crystal  symmetry  case  theory  WF [eV]
(010)-oriented Ag₃Pt surface  C2/m, no. 12  7.1 Å film  BEEF-vdW  4.6
MnAsS4  C2/m  sheet, 2 layers  HSEsol  5.7
(101̄0)-oriented GaMg₂ surface  P6̄2m, no. 189  6.7 Å film  v2-sregTM  4.0
(100)-oriented NiIr₃ surface  I4/mmm, no. 139  7.5 Å film  GGA-PBEsol  5.5
(110)-oriented Zr₃HfCN₃ surface  P4mm, no. 99  6.9 Å film  HSE  2.3
Pd3Ni  P63/mmc  (0001) surface, 4.4 Å film  PBEsol+SOC  5.2
(101̄0)-oriented Cu₆Y₂Ca surface  P6/mmm, no. 191  18.8 Å film  r²SCAN  3.6
(100)-oriented Mo₂WNb surface  Immm, no. 71  7.9 Å film  HISS  3.9
(100)-oriented Ga₂Y₂Mg surface  P4/mbm, no. 127  7.3 Å film  LDA  3.4
(110)-oriented HfScN₂ surface  P4/mmm, no. 123  6.7 Å film  LDA  2.3
Pd₂Te  -  (001) thin film, about 12 Å thick, with Pt for the outermost Pd  HSE  4.9
(110)-oriented Mo₂W₃Ge₂Si₈ surface  C2/m, no. 12  7.8 Å film  LDA  4.6